Simulation summary

## Chevrel-phase Mo₆BiSe₈, W incorporated on the Mo sublattice, 1/12 substitution
r2SCAN+rVV10 results
substitution energy: 0.57 eV

## Ti₃Pd₅ (P4/mmm, tetragonal), Nb incorporated on the Pd sublattice (next to 9 Pd and 5 Ti), 1/20 substitution
DFT (r2SCAN) results
substitution energy: 2.06 eV

## SiSe2 (P21/c), S substituting for Se (site 3 of 4), 1 in 32
rVV10 results
substitution energy: -0.53 eV

## W₂S₂SeTe (P3m1, trigonal), Bi incorporated on the Te sublattice (site 2 of 2), 1/6 substitution
r2SCAN+rVV10 results
substitution energy: 1.21 eV

## Sc₄AgZn (P4/mmm, tetragonal), Al incorporated on the Zn sublattice, 1/4 substitution
GAM results
substitution energy: -0.31 eV

## Ti2Co (Fd-3m), Nb substituting for Ti (6-fold site), 1 in 16
SevenNet-0 (machine-learned potential) results
substitution energy: 0.67 eV

## A15 Cr, substitutional Al dopant (12-fold site), 1/32 substitution
DFT (r2SCAN) results
substitution energy: -0.07 eV

## Si (P2₁/m, monoclinic), substitutional C dopant (site 6 of 9), 1/36 substitution
MACE-MPA-0 (machine-learned potential) results
substitution energy: 1.61 eV

## Cu₂ZnGeS₂Te₂ (Fmm2, orthorhombic), Si incorporated on the Ge sublattice, 1/4 substitution
DFT (r2SCAN) results
substitution energy: -0.39 eV

## In3Ga2P4As (Cm), Hg substituting for Ga (site 2 of 2), 1 in 6
DFT (r2SCAN) results
remark: doubtful
substitution energy: 1.78 eV

## Pd3Ni5Ge4 (Pm), Cu substituting for Pd (site 1 of 3), 1 in 6
hybrid DFT (HSE06) results
substitution energy: 0.95 eV

## CaAgRhH₆ (F4̄3m, cubic), Ir incorporated on the Rh sublattice, 1/4 substitution
hybrid DFT (HSE06) results
substitution energy: -0.32 eV

## Ni₂In₃ (P3̄m1, trigonal), Li incorporated on the Ni sublattice, 1/12 substitution
DFT (r2SCAN) results
substitution energy: -0.01 eV

## Ag₃AsO₄ (R3c, rhombohedral), P incorporated on the O sublattice (1-fold site), 1/16 substitution
PBEsol+D3 results
remark: doubtful: it includes the strain energy of another functional's geometry
substitution energy: 1.85 eV

## BaYF₅ (C2/c, monoclinic), La incorporated on the Y sublattice, 1/4 substitution
hybrid DFT (HSE06) results
remark: doubtful: it includes the strain energy of another functional's geometry
substitution energy: 0.23 eV

## ordered Fe₂Ga₀.₅Al₂.₅ (P4/mmm, tetragonal), Zn incorporated on the Ga sublattice, 1/4 substitution
PET-OMat-S (machine-learned potential) results
substitution energy: -0.18 eV

## Sr₄Cu₃Ga (Pmm2, orthorhombic), Pt incorporated on the Cu sublattice (site 2 of 3), 1/12 substitution
r2SCAN+SOC results
remark: doubtful: it includes the strain energy of another functional's geometry
substitution energy: -1.97 eV

## YPd₂Al₃ (P6/mmm, hexagonal), Ni incorporated on the Al sublattice, 1/18 substitution
DFT (PBEsol) results
substitution energy: 0.56 eV

## PuOsB₄ (Cmmm, orthorhombic), Ru incorporated on the Os sublattice, 1/4 substitution
DFT-LDA results
remark: not the ground state; doubtful: it includes the strain energy of another functional's geometry
substitution energy: -0.27 eV

## InNiSn (F4̄3m, cubic), Cu incorporated on the Ni sublattice, 1/8 substitution
PET-OMat-S (machine-learned potential) results
substitution energy: 0.50 eV

## BaIr₂In₉ (P6/mmm, hexagonal), Sn incorporated on the In sublattice (10-fold site), 1/18 substitution
mBEEF results
remark: doubtful: it includes the strain energy of another functional's geometry
substitution energy: 0.29 eV

## M-YNbO₄, Hf incorporated on the Y sublattice, 1/8 substitution
MACE-MPA-0+D3(BJ) (machine-learned potential) results
substitution energy: 0.28 eV

## CaLaAgSi₃ (Fmmm, orthorhombic), As incorporated on the Si sublattice (site 1 of 2), 1/12 substitution
hybrid DFT (HSE06) results
substitution energy: -0.20 eV

## Zr₅Ge₄ (P6₃/mcm, hexagonal), Mo incorporated on the Zr sublattice (8-fold site), 1/20 substitution
DFT (r2SCAN) results
remark: doubtful
substitution energy: 1.05 eV